Calculated properties

HSE06 run on Li₄O₄Ti (Cmcm, orthorhombic) finished: calculated minimum direct band gap = 6.53 eV, calculated Eg (with SOC) = 6.46 eV
r2SCAN run on Bi₃Sc₃Zr₂ (P6₃/mcm, hexagonal) finished: Sc 3d PDOS per atom integrated over occupied states = 1.9, centre of gravity of the occupied Sc 3d states with respect to the Fermi energy = -1.50 eV, Zr 4d PDOS per atom integrated over occupied states = 3.3, centre of gravity of the occupied Zr 4d states with respect to the Fermi energy = -1.83 eV, Bi 6s PDOS per atom integrated over occupied states = 1.6, centre of gravity of the occupied Bi 6s states with respect to the Fermi energy = -11.80 eV